Computed values

GdBi₂O₄F (space group P4/mmm, no. 123) | HSE06 hybrid DFT | calculated band gap 2.24 eV